{"compound": "Tl2ReI2Cl4", "space_group": "C2/m", "method": "r2SCAN+rVV10", "ΔHf [eV/atom]": -0.88}